Calculated properties

With r2SCAN ΔSCF on r2SCAN+rVV10 geometries, we obtain for a C atom (in C3H8N; bonded to 3 H and N) of reacted Zr(NEtMe)4 (split into C9H24N3Zr (on O and Si) and C3H8N (on Si)) on dried a-SiO2 with strained, exposed Si atoms and 1.4 free OH groups per nm² (θ = 0.69 nm⁻²) (remark: not checked against measurements; one small patch, and a learned potential made the glass; the surface is metastable, as it has a lower form; other products may be lower) a C 1s CLS relative to gas-phase Zr(NEtMe)4 reference (C bonded to 3 H and N, mean over 4 atoms) of -0.40 eV, an initial-state part of the C 1s shift (relative to C bonded to 3 H and N in gaseous Zr(NEtMe)4, a mean over 4 such atoms) of 0.04 eV and a final-state (screening) part of the C 1s shift (relative to C bonded to 3 H and N in gaseous Zr(NEtMe)4, a mean over 4 such atoms) of -0.44 eV.

With PBEsol ΔSCF on r2SCAN+rVV10 geometries, we obtain for a C atom (bonded to 2 H and 2 C) of intact adsorbed Si(nPr)(OMe)3 on Ru(0001) with one hcp-bound O atom per four top-layer Ru atoms (2×2 periodicity) (θ = 0.57 nm⁻²) (remark: not checked against measurements) a core-level C 1s binding-energy shift (relative to C bonded to 2 H and 2 C in gaseous Si(nPr)(OMe)3, after adding the adsorbate-free surface's work function) of -0.76 eV.

Calculations on a C atom (bonded to 3 H and Al; C-Al 1.98 Å) of intact adsorbed AlMe3 on clean monoclinic HfO2(001) surface (θ = 0.95 nm⁻²) with HSE06 ΔSCF on r2SCAN+rVV10 geometries (remark: not checked against measurements; the surface is metastable, as it has a lower form; at best metastable, as a reacted form is lower) yield a chemical shift of the carbon 1s binding energy relative to carbon bound to 3 H and Al in vapour-phase trimethylaluminium of -0.89 eV.

Calculations on a C atom (in a molecule with no bond to the surface; bonded to 2 C and 2 Co) of intact adsorbed dicobalt hexacarbonyl tert-butylacetylene on (0001)-oriented α-Al2O3 with its surface hydroxylated to 15.3 bridging OH per nm² (θ = 0.73 nm⁻²) with PBEsol ΔSCF on r2SCAN+rVV10 geometries (remark: not checked against measurements) yield a core-level C 1s binding-energy shift (relative to C bonded to 2 C and 2 Co in gaseous CCTBA) of -0.95 eV.

Calculations on a C atom (bonded to 1 H at 1.09 Å and 3 Si at 1.85 to 1.86 Å; bonded to the added H; 3.9 Å into the 4H-SiC from the interface at the Si face (0001) of 4H-SiC) at a Si vacancy with added 2 H (charge -2; 3.4 Å into the 4H-SiC from the interface at the Si face (0001) of 4H-SiC) in a stack of SiO2 on polar 4H-SiC surfaces with HSE06 ΔSCF (remark: atoms' shifts narrowly missed their lab check; one small model of the interface) yield a C 1s core-level shift relative to the mean binding energy inside defect-free 4H-SiC of -1.05 eV.

With PBEsol ΔSCF on r2SCAN+rVV10 geometries, we obtain for a C atom (in C4F5; bonded to F and 2 C; one of 2 alike) of reacted octafluorocyclobutane (split into C4F5 (on N and Si) and 3 × F (on Si)) on bare β-Si3N4 (0001) surface (θ = 0.67 nm⁻²) (remark: not checked against measurements; the surface is metastable, as it has a lower form; other products may be lower; less sure, as electrons probably drifted into a level that the hole pulls down) a core-level C 1s binding-energy shift (relative to C bonded to 2 F and 2 C in gaseous C4F8) of -3.26 eV.

Calculations on a C atom (in C2H5; bonded to 2 H and C, and to Ge of the surface) of reacted GaEt3 (split into C4H10Ga (on Ge) and C2H5 (on Ge)) on pristine p(2×2)-reconstructed Ge(100) with buckled dimers (θ = 0.78 nm⁻²) with r2SCAN ΔSCF on r2SCAN+rVV10 geometries (remark: not checked against measurements; other products may be lower) yield a C 1s binding energy shift referenced to C bonded to 2 H, C and Ga in gaseous triethylgallium of -0.74 eV, an initial-state contribution to ΔEB(C 1s) relative to C bonded to 2 H, C and Ga in gas-phase Ga(C2H5)3 of 1.20 eV and a final-state (screening) part of the C 1s shift (relative to C bonded to 2 H, C and Ga in gaseous GaEt3) of -1.94 eV.

With all-electron r2SCAN ΔSCF on r2SCAN+rVV10 geometries, we obtain for a C atom (bonded to 3 F and C) of gaseous trifluoroacetic acid (CF3COOH) (isolated molecular species) a C 1s chemical shift referenced to the carbon atom bonded to 4 H in the free CH4 molecule of 8.17 eV.

With r2SCAN ΔSCF on r2SCAN+rVV10 geometries, we obtain for a C atom (in C2H6GaO3; bonded to 3 H and O) of the adsorbed product of the step O-GaMe2* + O3 → O-GaMe(OOOMe)* (earlier: GaMe3 binds at O-H and loses Me as CH4) on hydroxylated β-Ga2O3(010) surface with 5.8 terminal and 5.8 bridging OH groups per nm² (θ = 0.73 nm⁻²) (remark: not checked against measurements; the product may have lower forms) a C 1s core-electron binding energy shift (ΔCEBE) from C attached to 3 H and one Ga in gaseous Me3Ga of 1.56 eV, a ΔEi of the C 1s level w.r.t. C bonded to 3 H and Ga in gaseous GaMe3 of 2.02 eV and a screening (final-state) component of the C 1s XPS shift relative to C bonded to 3 H and Ga in free Ga(CH3)3 molecules of -0.46 eV.

Calculations on a C atom (bonded to 3 H and Ga; one of 3 alike) of intact adsorbed GaMe3 on Si(100)-(2×1):H,NH2 with one of each on every dimer and all NH2 along the same edge of the row (θ = 0.85 nm⁻²) with r2SCAN ΔSCF on r2SCAN+rVV10 geometries (remark: not checked against measurements) yield a C 1s core-electron binding energy shift (ΔCEBE) from C attached to 3 H and one Ga in gaseous Me3Ga of -2.20 eV, a ΔEi of the C 1s level w.r.t. C bonded to 3 H and Ga in gaseous GaMe3 of -0.81 eV and a screening (final-state) component of the C 1s XPS shift relative to C bonded to 3 H and Ga in free Ga(CH3)3 molecules of -1.39 eV.

Calculations on a C atom (in C8H24N4Ta; bonded to 3 H and N; one of 8 alike) of the adsorbed product of the step Ta(NMe2)5 → Ta(NMe2)4* + NMe2* on bare W(110) surface (θ = 0.88 nm⁻²) with r2SCAN ΔSCF on r2SCAN+rVV10 geometries (remark: not checked against measurements; the product may have lower forms) yield a C 1s XPS chemical shift vs. C bonded to 3 H and N in gas-phase Ta[N(CH3)2]5 (adsorbate-free surface work function added) of -0.01 eV, an initial-state part of the C 1s shift (relative to C bonded to 3 H and N in gaseous Ta(NMe2)5, after adding the adsorbate-free surface's work function) of 2.39 eV and a final-state (screening) part of the C 1s shift (relative to C bonded to 3 H and N in gaseous Ta(NMe2)5, after adding the adsorbate-free surface's work function) of -2.40 eV.

Calculations on a C atom (bonded to O and 2 C, and to O of the surface) of intact adsorbed acetone on bare monoclinic ZrO2(-111) (coverage 0.75 per nm²) with HSE06 ΔSCF on r2SCAN+rVV10 geometries (remark: not checked against measurements; a bond of the surface opens) yield a core-level C 1s binding-energy shift (relative to C bonded to O and 2 C in gaseous acetone) of -1.17 eV.

With HSE06 ΔSCF on r2SCAN+rVV10 geometries, we obtain for a C atom (bonded to 2 H and C, and to N of the surface) of intact adsorbed C2H4 on bare GaN(10-10) (coverage 1.01 per nm²) (remark: not checked against measurements) a C 1s binding energy minus that of C bonded to 2 H and C in gaseous C2H4 of -0.61 eV.

With r2SCAN ΔSCF on r2SCAN+rVV10 geometries, we obtain for a C atom (bonded to N and 2 C, and to Ir of the surface; one of 2 alike) of intact adsorbed benzotriazole on bare Ir(111) (coverage 0.98 per nm²) (remark: not checked against measurements) a core-level C 1s binding-energy shift (relative to C bonded to N and 2 C in gaseous benzotriazole, a mean over 2 such atoms, after adding the adsorbate-free surface's work function) of -0.63 eV, an initial-state part of the C 1s shift (relative to C bonded to N and 2 C in gaseous benzotriazole, a mean over 2 such atoms, after adding the adsorbate-free surface's work function) of 2.30 eV and a final-state (screening) part of the C 1s shift (relative to C bonded to N and 2 C in gaseous benzotriazole, a mean over 2 such atoms, after adding the adsorbate-free surface's work function) of -2.93 eV.

With PBEsol ΔSCF on r2SCAN geometries, we obtain for interstitial Ag in 4H-SiC (P63mc) (4H polytype, charge +1, atom: C with 4 Si at 1.82 to 2.07 Å and 1 Ag at 2.11 Å, 2.1 Å from the defect) (remark: such values missed their lab check) a C 1s binding energy shift with respect to the corresponding site in the pristine bulk of 0.68 eV and a ΔEB(C 1s) relative to the perfect-crystal C site average of 0.65 eV.

With PBEsol ΔSCF on r2SCAN+rVV10 geometries, we obtain for a C atom (in C6H18N3Zr; bonded to 3 H and N; one of 6 alike) of the adsorbed product of the step Zr(NMe2)4 → Zr(NMe2)3* + NMe2* on clean TiN(100) (θ = 0.86 nm⁻²) (remark: not checked against measurements; the program warned about the relaxation's electronic state; the product may have lower forms; the hole is probably overscreened in this small cell) a core-level C 1s binding-energy shift (relative to C bonded to 3 H and N in gaseous Zr(NMe2)4, a mean over 8 such atoms, after adding the adsorbate-free surface's work function) of -1.56 eV.

With HSE06 ΔSCF on r2SCAN+rVV10 geometries, we obtain for a C atom (bonded to O and Mo; one of 5 alike) of intact adsorbed Mo(CO)6 on bare MgO(100) (coverage 0.71 per nm²) (remark: not checked against measurements; a bond of the surface opens; less sure, as electrons probably drifted into a level that the hole pulls down) a core-level C 1s binding-energy shift relative to C bonded to O and Mo in gaseous hexacarbonylmolybdenum of -2.31 eV.

With r2SCAN ΔSCF on r2SCAN+rVV10 geometries, we obtain for a C atom (in C6H18HfN3; bonded to 3 H and N; one of 6 alike) of reacted Hf(NMe2)4 (split into C6H18HfN3 (on O and Ti) and C2H6N (on Ti)) on clean rutile TiO2(110) (θ = 0.87 nm⁻²) (remark: not checked against measurements; other products may be lower) a C 1s binding-energy shift relative to gas-phase Hf(NMe2)4 (C bonded to 3 H and N), averaged over 8 atoms of this kind of 0.14 eV, an initial-state component of the C 1s core-level shift (CLS) with respect to C bonded to 3 H and N in the free Hf(NMe2)4 molecule, averaged over the 8 such atoms of 1.60 eV and a C 1s core-level shift, final-state (screening) term, referenced to the average over 8 C bound to 3 H and N in gaseous TDMAH of -1.46 eV.

Calculations on a C atom (bonded to 3 H and Al, and to Al of the surface) of intact adsorbed AlMe2Cl on F-covered AlN(0001) (3 F per 4 topmost Al) (θ = 1.00 nm⁻²) with HSE06 ΔSCF on r2SCAN+rVV10 geometries (remark: not checked against measurements; the slab has an unscreened polarization field; at best metastable, as a reacted form is lower; a bond of the surface opens) yield a shift in C 1s binding energy from that of C bonded to 3 H and Al in gas-phase dimethylaluminum chloride (DMAC) of 0.39 eV.